Computed values

Task: estimate the PBE result for YBC (Cmcm, No. 63).
Answer: mass density 4.78 g/cm3, decomposition energy (negative if stable) 58 meV per atom, atomization energy per atom 6.54 eV atom⁻¹ and DOS(EF) 0.19 per eV per atom

Task: estimate the r²SCAN+rVV10 result for LaSbN2 (P212121).
Answer: calculated Eg^dir 2.18 eV